Computed values

Crystal  Space group  Functional  Remark  Result
Br2ClMn  Ama2, No. 40  HSE12  -  total magnetic moment per atom 1.00 μ_B/atom
CdO6ReSr2  Fm-3m, No. 225  r²SCAN  -  ΔE_f -2.26 eV per atom
BiNaSTe  R3m, No. 160  GGA-PBEsol  without LO-TO splitting  ω_max(Γ) 200 cm^-1
Al2GeRu12  I4/m, No. 87  TM  doubtful: it includes the strain energy of another functional's geometry  ΔE_f -0.05 eV per atom